Simulation summary

Compound  System  Method  Remark  Result
amorphous SiO₂ surface with 1.4 free OH/nm²  etch step (*O)3SiF + HF(g) + NH3(g) → (*O)2SiF2 + *OH + NH3(g) (HF breaking the Si-O back bond, with NH3 as the proton's relay), at the Si that starts bonded to F at 1.58, O at 1.62, O at 1.64 and O at 1.66 Å, whose 1.66 Å bond breaks, 1.45 nm² cell  r2SCAN+rVV10  one patch of a glass that a learned potential made; one site of one small amorphous model; other bonds change too; the surface is metastable, as it has a lower form  length of the new Si-F bond in the product 1.59 Å; length of the new O-H bond in the product 0.96 Å
Si₀.₅Ge₀.₅(100)-(2×1) surface, each dimer atom capped by one F  etch step (*GeF)(*Si)2SiF + F(g) → (*GeF)(*Si)SiF2 + *Si• (F• breaking the Si-Si back bond), at a site where one Si atom starts bonded to F at 1.59, Si at 2.35, Si at 2.36, Ge at 2.47 Å, 1.22 nm² cell  r2SCAN+rVV10  its electronic state is in doubt; one random arrangement of the alloy  length of the new Si-F bond in the product 1.59 Å
(2×1)-reconstructed Si(100) surface with each dimer atom capped by a single H  etch step (*Si)2(*SiH)SiF + HF(g) + H2O(g) → (*Si)(*SiH)SiF2 + *SiH + H2O(g) (HF breaking the Si-Si back bond, with H2O as the proton's relay; doped with P; P in place of a subsurface Si, two bonds from the site), 1.18 nm² cell  r2SCAN+rVV10  for very heavy doping, and the dopant's effect is uncertain by about 0.1 eV  length of the new Si-F bond in the product 1.62 Å; length of the new Si-H bond in the product 1.51 Å